GGA-PBEsol gives Au5 Ba2 P1 Sb2 (space group P-4m2) an E_f of -0.48 eV atom⁻¹.

HSE06+D3 predicts that C5H5FAtN (space group P2_1/m) has a calculated bandgap energy of 2.72 eV.